monoclinic HfO2 [P21/c, #14], Hf vacancy (VHf), net spin 1 μB at charge -3 and 0 μB at charge -4 by DD-r2SCAN (remark: one charge is never the lowest (negative U); such values missed their lab check) -> free-to-bound emission linewidth at 0 K (electron capture in charge state -3) 0.61 eV